DFT results

Q: What does B2GP-PLYP-D3(BJ)//ωB97X-D3(BJ) give for the reaction BO(OH)(g) + e⁻ → B(OH)⁺(g) + O(g) + 2e⁻ (remark: not checked against measurements)?
A: The thermochemical threshold at 0 K is 17.25 eV.

Task: estimate the PBEsol on HSE06 geometries result for a Ge-site vacancy next to an interstitial F atom in zinc-blende Si0.5Ge0.5 (an ordered alloy, charge -2, spin 1/2, about Cs symmetry, nucleus: Ge with 4 Si at 2.40 to 2.43 Å, 4.13 Å from the atom with the most spin, mean of 2 alike) (remark: rough, as it's sensitive to the k-mesh; the isotropic part lacks core polarization).
Answer: ⁷³Ge isotropic HF parameter a -3.98 MHz and b(⁷³Ge) (hyperfine tensor with A∥ = a + 2b) -1.21 MHz

Q: What does CCSD(T)//PBE0-D3(BJ) give for the gas-phase reaction Al(CH3CH(CH2)CH3)2Br → Al(CH3CH(CH2)CH3)(CH3CHCH2)Br + CH3 (remark: not checked against measurements)?
A: The ΔH_298K of reaction is 325.6 kJ mol⁻¹.

Q: What does harmonic transition-state theory on rev-vdW-DF2 give for the reaction N2H4* → 2 NH2* on Ru(0001) precovered with 1.9 acac per nm² (1.59 nm² cell, acac: acetylacetonate) (remark: this method missed its lab check on clean surfaces' barriers; any barrier to entering the layer is left out)?
A: The log₁₀ of the reaction probability per gas-surface collision at 300 °C, without blocking by the layer is 0.0.

Q: What does rev-vdW-DF2 give for Zn_W defect in a free-standing 2H-WSe2 monolayer (remark: not checked against measurements)?
A: The defect formation energy in the neutral charge state, with chemical potentials set by hcp Zn and bcc W is 4.08 eV.

Q: What does PW6B95-D3(BJ)//ωB97X-D3(BJ) give for gaseous Rh(SiCl3)Cl2 (remark: a ground state's spin is unsure)?
A: The S–T gap (E_triplet − E_singlet) is 2.9 kJ mol⁻¹.

Task: estimate the r2SCAN+rVV10 result for the etch step (*O)2SiF(OH) + HF(g) + HF(g) → (*O)SiF2(OH) + *OH + HF(g) (HF breaking the Si-O back bond, with a second HF as the proton's relay) on hydroxylated α-quartz SiO2(0001) with 9.7 geminal silanols per nm² (1.44 nm² cell).
Answer: ΔZPE for co-adsorbing both reactant molecules prior to reaction 0.17 eV and ZPVE correction to ΔE_rxn (separated products relative to separated reactants) 0.11 eV

Task: estimate the optB88-vdW//rev-vdW-DF2 result for splitting of CH2CO* into co-products CH2* and CO* on the (111) face of rhodium (remark: not checked against measurements).
Answer: ΔrE for separately adsorbed species -0.69 eV

Task: estimate the r2SCAN+rVV10 result for a full inhibitor layer of hexafluoroacetylacetone (enol) (bound by Hhfac → C5HO2F6* + ½ H2) on bare TiN(100) surface (1.78 nm² cell, 2.8 molecules per nm²) (remark: the full layer is bonded otherwise than a lone molecule).
Answer: average O-Ti bond length to the surface 1.95 angstrom, average F-Ti bond length to the surface 2.37 angstrom, mean Bader charge of the largest adsorbed fragment of a molecule -1.00 e and Δμ per cell vs. the uninhibited surface (positive for positive end outward) -1.85 e Å

Q: What does ωB97M-V/SMD//B3LYP-D4 give for the breaking of the Si–N bond by two molecules of aqueous HF in a SiF3-N(SiH3)2 cluster representing silicon nitride (3 further explicit waters, etchant at 1 mol/L, its parts already together, associative path) (remark: this method missed its lab check; ωB97M-V's Si-N barriers are far below those from measured etch rates)?
A: The overall free-energy barrier ΔG‡ (25 °C, largest climb from the reactants or any earlier minimum) is 39.4 kJ mol⁻¹ and the log10 of the reaction rate per bond in 1/s from the Eyring equation at 25 °C with the preassociated etchant complex at 1 M is 5.9.

Task: estimate the LDA on r2SCAN+rVV10 geometries result for a freestanding (110)-oriented tetragonal ZrO2 (P42/nmc) thin film with a thickness of 6 cation layers (indexed on a 3.6 × 3.6 × 5.2 Å cell, in-plane lattice relaxed, with areas as cut, bare) (remark: not checked against measurements).
Answer: E_surf (mean of both faces) 1.95 J/m², ΔE vs. bulk monoclinic (P21/c) 590.7 meV per cation, bulk energy of the parent phase with respect to monoclinic P21/c bulk 54.7 meV per cation and magnitude of the vacuum potential step across the slab 0.01 eV

Task: estimate the HSE06 on r2SCAN+rVV10 geometries result for centrosymmetric orthorhombic (Pbcn) HfO2 with Ba dopants on 3.12% of the metal sites and dopant-compensating vacancies on 1.56% of the O sites (clamped to the polar phase's (111) plane at +3% biaxial strain, in its own lowest orientation, one quasi-random Hf31BaO63 cell) (remark: not checked against measurements).
Answer: total energy difference with respect to the Pca2_1 ferroelectric film -4.4 meV per formula unit

Task: estimate the LAK on r2SCAN geometries result for an In atom (bonded to 5 O; 2.80 Å from the defect) at interstitial H (charge -1; as a hydroxyl; nearest metals Ga at 2.5 Å, Zn at 2.7 Å, In at 2.8 Å, In at 3.1 Å and In at 3.1 Å) in InGaZnO4 (amorphous, low density, 4.75 g/cm³) (remark: such values missed their lab check, which had only other elements; a learned potential made the glass; metals trap two of the electrons, and in HSE06 such forms are almost never as stable as charge +1; includes a lasting rearrangement of the glass).
Answer: ¹¹⁵In quadrupolar coupling constant C_Q -367 MHz

Q: What does r2SCAN+rVV10 give for the ligand transfer F* + Hhfac → hfac* + HF, which hands hfac to the added Zr atom (originally bonded to 6 F) on β-ZrF4(100) with one added ZrF4 unit (1.54 nm² cell) (remark: this method missed its lab check on barriers; a lower path may exist; includes a rearrangement after desorption; the saddle may be that of another motion)?
A: The maximum energy climb along the path through desorption, from any state to a later one is 1.03 eV.

Task: estimate the transition-state theory on r2SCAN+rVV10 result for the reaction MoOF4 → MoOF3* + F* on clean W(110) surface (1.13 nm² cell, gas at 10 Pa) (remark: this method missed its lab check on sticking probabilities; a lower path may exist; other bonds change too; the adsorbed molecule has a nearly broken bond; with estimated vibrations).
Answer: log10(ν / s⁻¹) of the reaction out of the adsorbed state at 250 °C 12.2 and log10 of the rate constant from the adsorbed state in s⁻¹ at 250 °C 11.6

Task: estimate the r2SCAN+rVV10 result for the ligand transfer F* + Zn(C2H5)2 → C2H5* + ZnF(C2H5), which hands C2H5 to a top Ga atom (originally bonded to 3 F and 2 O) on fluorinated β-Ga2O3(010) with 11.6 F/nm² (1.37 nm² cell) (remark: this method missed its lab check on barriers; no saddle was found; the barrier from the intact adsorbed state is unknown; the product has a lower form; the surface is metastable, as it has a lower form).
Answer: maximum energy climb along the path through desorption, from any state to a later one 2.48 eV